Calculated properties

compound	symmetry	system	method	result
Ba₂GeSe₄	P2₁/m	(100)-plane biaxial strain: +3%	r²SCAN	longest distance from Ge to its first shell of neighbours 2.371 Å; strain normal to the (100) plane -3.389 %
Y2WMoGe2C	Cm	-1.5% uniaxial strain along [001]	r²SCAN	longest distance from Ge to its first shell of neighbours 2.641 Å; mean transverse strain 0.434 %